DFT results

Li3Sb [Fm-3m]
functional: MS2
directionally averaged hole effective mass (harmonic mean): 0.294 mₑ

HfNiGe [F-43m]
functional: DFT (PBEsol)
directionally averaged hole effective mass (harmonic mean): 0.532 mₑ
polycrystalline shear modulus in the Voigt-Reuss-Hill approximation: 91.00 GPa
Young's modulus (Voigt–Reuss–Hill average): 229.3 GPa
C11: 275.2 GPa
C12: 101.6 GPa

cubic CaCsBr3
functional: SCAN
directionally averaged hole effective mass (harmonic mean): 1.378 mₑ

AlScN2 [P3m1, trigonal], (0001) plane strained biaxially by -4.5%
functional: LAK
directionally averaged hole effective mass (harmonic mean): 1.464 mₑ
strain energy: 51.68 meV per atom
mean in-plane stress (negative in compression): -14.99 GPa

InAl2SbAs2 [I-4m2]
functional: DFT-LDA
directionally averaged hole effective mass (harmonic mean): 0.126 mₑ

GaAs, +1.5% uniaxial deformation along [001]
functional: DFT (PBEsol)
directionally averaged hole effective mass (harmonic mean): 0.050 mₑ
strain energy: 1.225 meV per atom
longitudinal stress in uniaxial tension (+) or compression (−): 1.189 GPa
lab value: unstrained GaAs (F-43m): hole mass = 0.5 m_e (298 K)

cubic Li2S, +2.4% equibiaxial strain in (111), other strain components zero
functional: AM05
directionally averaged hole effective mass (harmonic mean): 0.750 mₑ
strain energy: 5.277 meV per atom
mean in-plane stress (negative in compression): 2.163 GPa

ZnMgBeTe3 [P3m1, trigonal]
functional: DFT (PBEsol)
directionally averaged hole effective mass (harmonic mean): 0.315 mₑ
polycrystalline shear modulus in the Voigt-Reuss-Hill approximation: 20.18 GPa
Young's modulus (Voigt–Reuss–Hill average): 52.93 GPa
C11: 76.80 GPa
C12: 30.83 GPa

AlAs, (111) plane strained biaxially by -0.8%
functional: DFT (PBEsol)
directionally averaged hole effective mass (harmonic mean): 0.237 mₑ
strain energy: 1.480 meV per atom
mean in-plane stress (negative in compression): -1.293 GPa

SiC [P3m1, trigonal], under 7.5 GPa
functional: DFT (PBEsol)
directionally averaged hole effective mass (harmonic mean): 0.583 mₑ
lab value: SiC (4H, P63mc) at ambient pressure: hole mass = 1 m_e (density-of-states)

cubic BAs [F-43m], -1.2% biaxial strain in the (111) plane
functional: GFN1-xTB (tight binding)
directionally averaged hole effective mass (harmonic mean): 0.204 mₑ
strain energy: 4.852 meV per atom
mean in-plane stress (negative in compression): -5.082 GPa

ZnBa2N2 [I4/mmm, tetragonal]
functional: PBE+D4
remark: doubtful
directionally averaged hole effective mass (harmonic mean): 0.695 mₑ